Computed values

| compound | symmetry | theory | electron effective mass [m₀] |
|---|---|---|---|
| Tl2SrUS4 | P2/m | r2SCAN+rVV10 | 2.30 |
| BaCuScTe3 | P2_1/m, no. 11 | r2SCAN+rVV10 | 0.54 |
| La3AsO3 | R-3 | r2SCAN meta-GGA | 0.60 |
| K2AuU2Se6 | C2/m, no. 12 | r2SCAN+rVV10 | 2.50 |
| Cu2MgS2 | P-3m1, no. 164 | r2SCAN meta-GGA | 0.20 |
| AuInCl4 | I-4 | r2SCAN+rVV10 | 0.44 |
| Na2SnH2F8 | C2/m, no. 12 | r2SCAN meta-GGA | 0.73 |
| Y2CI2 | P-3m1, no. 164 | r2SCAN+rVV10 | 0.51 |
| CsHg2AlS4 | I222, no. 23 | r2SCAN+rVV10 | 0.33 |
| Cu6GeMoS8 | F-43m, no. 216 | r2SCAN meta-GGA | 0.95 |
| C16H13BrFN3O2S | P-1 | r2SCAN+rVV10 | 4.90 |
| Li4Np3S8 | R-3m, no. 166 | r2SCAN meta-GGA | 5.80 |